## hydroxylated monoclinic HfO2(001) surface (7.6 bridging OH/nm²), surface O atom (bonded to O and 3 Hf; 3.4 Å below the adsorbate-free surface's top heavy atom) beside reacted F2 (split into 2 × F (on Hf)), coverage 0.95 per nm²
HSE06 ΔSCF on r2SCAN+rVV10 geometries results
remark: its lab check passed, but had no case like this; other products may be lower; less sure, as electrons probably drifted into a level that the hole pulls down
BE(O 1s) relative to E_vac of the surface prior to adsorption (single-line experimental calibration): 538.08 eV
ΔBE(O 1s) vs. the substrate peak: 2.77 eV

## α-cristobalite SiO2(101) with 4.9 single silanols per nm², surface O atom (bonded to H and Si, and to Co of the adsorbate; donating an H bond to O; 0.3 Å below the adsorbate-free surface's top heavy atom) beside the adsorbed product of the step Co(CO)3(NO) → Co(CO)2(NO)* + CO, coverage 0.61 per nm²
r2SCAN ΔSCF on r2SCAN+rVV10 geometries results
remark: its lab check passed, but had no case like this; the product may have lower forms
BE(O 1s) relative to E_vac of the surface prior to adsorption (single-line experimental calibration): 539.11 eV
ΔBE(O 1s) vs. the substrate peak: 1.14 eV
initial-state term of ΔEB(O 1s) relative to the substrate line: 1.04 eV
core-hole screening contribution to the O 1s BE shift relative to the substrate signal: 0.10 eV